{"compound": "LaCu3Al2Ta2O12", "space_group": "Pn-3", "method": "DFT-r2SCAN", "remark": "the magnetic order is undecided", "largest local moment [Bohr magnetons]": 0.49, "magnetisation μ0M [T]": 0.11, "abs((N_↑ − N_↓)/(N_↑ + N_↓)) at EF [%]": 100, "energy of the lowest non-ferromagnetic order relative to the ferromagnetic state [meV per magnetic atom]": 3}
{"compound": "Ni11O12", "space_group": "C2", "method": "r²SCAN+U", "largest local moment [Bohr magnetons]": 1.67, "magnetisation μ0M [T]": 0.22, "energy of the lowest non-ferromagnetic order relative to the ferromagnetic state [meV per magnetic atom]": -45.5}
{"compound": "Cu11O12", "space_group": "C2/m", "method": "r²SCAN+U+rVV10", "remark": "the magnetic order is undecided", "largest local moment [Bohr magnetons]": 0.64, "magnetisation μ0M [T]": 0.00, "abs((N_↑ − N_↓)/(N_↑ + N_↓)) at EF [%]": 0.00, "energy of the lowest non-ferromagnetic order relative to the ferromagnetic state [meV per magnetic atom]": -27}
{"compound": "FeSb8(BF4)7F36", "space_group": "Pm", "method": "r²SCAN+rVV10", "remark": "the magnetic order is undecided", "largest local moment [Bohr magnetons]": 3.74, "magnetisation μ0M [T]": 0.06, "energy of the lowest non-ferromagnetic order relative to the ferromagnetic state [meV per magnetic atom]": 0.0}